We ran DFT (r2SCAN) on LuCo2Ge2 in I4/mmm and found that its avg. Bader vol. (Lu) is 14.4 Å³, its avg. Bader vol. (Co) is 13.3 Å³ and its avg. Bader vol. (Ge) is 17.4 Å³.
We ran DFT (r2SCAN) on Fe3GeC in C2/c, #15 and found that its avg. Bader vol. (Fe) is 10.3 Å³, its avg. Bader vol. (Ge) is 16.0 Å³ and its avg. Bader vol. (C) is 9.1 Å³.
We ran DFT (r2SCAN) on NaCdSbS3 in C2/c, #15 and found that its avg. Bader vol. (Na) is 9.9 Å³, its avg. Bader vol. (Cd) is 18.0 Å³, its avg. Bader vol. (Sb) is 23.8 Å³ and its avg. Bader vol. (S) is 30.0 Å³.
We ran DFT (r2SCAN) on Sr4PtCu3 in Pmm2, #25 and found that its avg. Bader vol. (Sr) is 22.6 Å³, its avg. Bader vol. (Pt) is 37.2 Å³ and its avg. Bader vol. (Cu) is 31.2 Å³.
We ran r2SCAN+rVV10 on PbGa2I6 in R3, #146 and found that its avg. Bader vol. (Pb) is 27.9 Å³, its avg. Bader vol. (Ga) is 17.5 Å³ and its avg. Bader vol. (I) is 49.6 Å³.
We ran DFT (r2SCAN) on gadolinium pyrosilicate (Gd2Si2O7) in P2_1/c, #14 and found that its avg. Bader vol. (Gd) is 15.1 Å³, its avg. Bader vol. (Si) is 2.8 Å³ and its avg. Bader vol. (O) is 15.8 Å³.
We ran DFT (r2SCAN) on Pt2AuGa in P4/mmm, #123 and found that its avg. Bader vol. (Pt) is 17.5 Å³, its avg. Bader vol. (Au) is 17.1 Å³ and its avg. Bader vol. (Ga) is 9.7 Å³.
When Cs2MnTe3 in Cmcm, #63 is calculated with r2SCAN+rVV10, the avg. Bader vol. (Cs) is 41.3 Å³, the avg. Bader vol. (Mn) is 15.4 Å³ and the avg. Bader vol. (Te) is 48.7 Å³.
When Sr2CdO2I2 in P21/c is calculated with r2SCAN+rVV10, the avg. Bader vol. (Sr) is 18.6 Å³, the avg. Bader vol. (Cd) is 17.8 Å³, the avg. Bader vol. (O) is 17.0 Å³ and the avg. Bader vol. (I) is 43.1 Å³.
We ran r2SCAN+rVV10 on Ba3Sr2CaTe6 in C2/m, #12 and found that its avg. Bader vol. (Ba) is 29.2 Å³, its avg. Bader vol. (Sr) is 20.8 Å³, its avg. Bader vol. (Ca) is 15.8 Å³ and its avg. Bader vol. (Te) is 54.1 Å³.
When Na2GaAlTe4 in I-4, #82 is calculated with r2SCAN+rVV10, the avg. Bader vol. (Na) is 11.4 Å³, the avg. Bader vol. (Ga) is 17.6 Å³, the avg. Bader vol. (Al) is 8.2 Å³ and the avg. Bader vol. (Te) is 53.6 Å³.
When Zn8GaAl2 in C2/m, #12 is calculated with DFT (r2SCAN), the avg. Bader vol. (Zn) is 15.2 Å³, the avg. Bader vol. (Ga) is 16.7 Å³ and the avg. Bader vol. (Al) is 13.3 Å³.
We ran DFT (r2SCAN) on Mg5Pd in Pmma and found that its avg. Bader vol. (Mg) is 14.1 Å³ and its avg. Bader vol. (Pd) is 52.1 Å³.
When Au6ZnAl2 in Fmmm, #69 is calculated with DFT (r2SCAN), the avg. Bader vol. (Au) is 20.8 Å³, the avg. Bader vol. (Zn) is 10.9 Å³ and the avg. Bader vol. (Al) is 6.0 Å³.
When TlPrIn2I6 in R3, #146 is calculated with r2SCAN+rVV10, the avg. Bader vol. (Tl) is 33.6 Å³, the avg. Bader vol. (Pr) is 22.0 Å³, the avg. Bader vol. (In) is 33.4 Å³ and the avg. Bader vol. (I) is 52.9 Å³.
When Ge13Sb13Te32 in P1, #1 is calculated with r2SCAN+rVV10, the avg. Bader vol. (Ge) is 21.0 Å³, the avg. Bader vol. (Sb) is 26.4 Å³ and the avg. Bader vol. (Te) is 37.1 Å³.
We ran DFT (r2SCAN) on BiCd2O2(AsO4) in Cmc2_1, #36 and found that its avg. Bader vol. (Bi) is 20.0 Å³, its avg. Bader vol. (Cd) is 14.7 Å³, its avg. Bader vol. (As) is 8.0 Å³ and its avg. Bader vol. (O) is 14.0 Å³.
We ran DFT (r2SCAN) on ZrRhIn2 in I4/mmm, #139 and found that its avg. Bader vol. (Zr) is 15.1 Å³, its avg. Bader vol. (Rh) is 19.8 Å³ and its avg. Bader vol. (In) is 21.8 Å³.
We ran DFT (r2SCAN) on MgMnSnS4 in Imma, #74 and found that its avg. Bader vol. (Mg) is 6.6 Å³, its avg. Bader vol. (Mn) is 11.4 Å³, its avg. Bader vol. (Sn) is 14.7 Å³ and its avg. Bader vol. (S) is 29.5 Å³.
When LaAg5F8 in I-4m2 is calculated with DFT (r2SCAN), the avg. Bader vol. (Ag) is 18.1 Å³, the avg. Bader vol. (La) is 17.3 Å³ and the avg. Bader vol. (F) is 13.2 Å³.
We ran r2SCAN+rVV10 on Sc2TiTe4 in C2/m, #12 and found that its avg. Bader vol. (Sc) is 11.8 Å³, its avg. Bader vol. (Ti) is 12.8 Å³ and its avg. Bader vol. (Te) is 39.2 Å³.
When V2RuPt8 in C2/m, #12 is calculated with DFT (r2SCAN), the avg. Bader vol. (V) is 9.0 Å³, the avg. Bader vol. (Ru) is 13.5 Å³ and the avg. Bader vol. (Pt) is 16.4 Å³.
When C6H8B2O4 in P-1, #2 is calculated with r2SCAN+rVV10, the avg. Bader vol. (C) is 11.4 Å³, the avg. Bader vol. (H) is 3.9 Å³, the avg. Bader vol. (B) is 2.0 Å³ and the avg. Bader vol. (O) is 17.1 Å³.
We ran DFT (r2SCAN) on Ta2NiAs in Amm2, #38 and found that its avg. Bader vol. (Ta) is 15.0 Å³, its avg. Bader vol. (Ni) is 13.3 Å³ and its avg. Bader vol. (As) is 17.5 Å³.